First-principles data

Within HSE06, the (001) surface of SrPtIn (P213) (14.0 Å film) (remark: doubtful: it includes the strain energy of another functional's geometry) is found to have a surface energy of 0.75 J/m2.
A neutral Cd vacancy in a sheet of CdZn2Se3 (36-atom cell, from the pure elements) was studied in LDA (remark: doubtful: it includes the strain energy of another functional's geometry), where its formation energy equals 2.30 eV.
A Co dopant on an Ir site in tetragonal Ti2IrSi2 (P4/mbm) (1 in every 8 substituted) was studied in r2SCAN, where its lattice constant a equals 6.081 Å, its lattice constant c equals 3.909 Å, its mean distance from the doped site to its 4 nearest neighbours equals 2.271 Å and its change in volume per atom equals -0.830 %.
Within optPBE-vdW, an isolated sheet of monoclinic Sn4PtS5Se5 (Cm) (1L nanosheet) is found to have a calculated smallest direct gap of 1.003 eV.